DFT results

Fe4Rh [I4/m]; DFT (r2SCAN); largest atomic magnetic moment: 2.96 μB; magnetisation μ0M: 2.29 T; absolute spin polarisation at the Fermi level: 40 %; ferromagnetic stabilization energy relative to the lowest competing magnetic order: 150 meV per magnetic atom [measured: Fe0.8Rh0.2 (alloy): saturation moment per atom 2.42 μB]
EuN3Ni3 [C2/c, monoclinic]; DFT (r2SCAN); largest atomic magnetic moment: 6.39 μB; magnetisation μ0M: 0.82 T; absolute spin polarisation at the Fermi level: 9 %